DFT results

## Sb2S3, sheet, +1.2% uniaxial strain along a shortest lattice vector
DFT-PBE results
VBM depth below vacuum: 5.9 eV

## GeSe2, two-dimensional (2D) nanosheet
DFT-r2SCAN results
VBM depth below vacuum: 5.9 eV

## BSb, two-dimensional (2D) nanosheet
DFT-PBE results
VBM depth below vacuum: 4.5 eV

## ordered ZrNCl0.5Br0.5, two-dimensional (2D) nanosheet
DFT-HSE06 results
remark: doubtful
VBM depth below vacuum: 7.3 eV

## W2MoS5Se, two-dimensional (2D) nanosheet, uniaxial Δa/a0 = +0.5%, with a the shortest lattice vector
DFT-PBE results
remark: doubtful
VBM depth below vacuum: 5.8 eV

## WMoTe4, sheet, -1.6% biaxial strain in its plane
DFT-PBE results
VBM depth below vacuum: 4.7 eV

## ZrS2, two-dimensional (2D) nanosheet
DFT-PBEsol results
VBM depth below vacuum: 6.4 eV

## GaTe, two-dimensional (2D) nanosheet
MS2 results
VBM depth below vacuum: 5.5 eV